Formula, Case, Theory, Remark, Result
reaction Ru(C6H6)(tmm)* + O* → Ru(cyclo[CCHCHCHCHCH])(tmm)* + OH* on Ru(0001), tmm: trimethylenemethane, rev-vdW-DF2, -, "C-H bond length in the transition state (breaking bond) 1.60 Å; length of the forming H-O bond in the transition state 1.10 Å; imaginary frequency of the transition state (magnitude, rigid slab) 343 cm⁻¹; net Bader charge of the adsorbate at the transition state -0.84 e; ZPE correction to Ea,fwd -0.14 eV"
reaction Mo((CH3)3CN)2(N(CH3)2)2* → Mo((CH3)3CN)2(CH3NCH2)(N(CH3)2)* + H* on Mo(110) precovered with 9.1 NH per nm², supercell area of 1.75 nm², rev-vdW-DF2, "the layer rearranges into a higher form than its reference, and a lower one may exist", "C-H bond length in the transition state (breaking bond) 1.60 Å; imaginary frequency of the transition state (magnitude, rigid slab) 870 cm⁻¹; net Bader charge of the adsorbate at the transition state -1.75 e; ZPE correction to Ea,fwd 0.02 eV"